DFT results

monoclinic Nb<sub>3</sub>Ta<sub>3</sub>As<sub>3</sub>Sb<sub>2</sub>P (C2), biaxial ε<sub>∥</sub> = -2.25%, (001) plane / r²SCAN / longest distance from Nb to its first shell of neighbours 2.747 Å / strain normal to the (001) plane 0.995 %
orthorhombic niobium (Fddd) / GGA-PBEsol / longest distance from Nb to its first shell of neighbours 2.998 Å
orthorhombic Ni<sub>6</sub>CuNb (Cmmm) / r²SCAN / longest distance from Nb to its first shell of neighbours 2.552 Å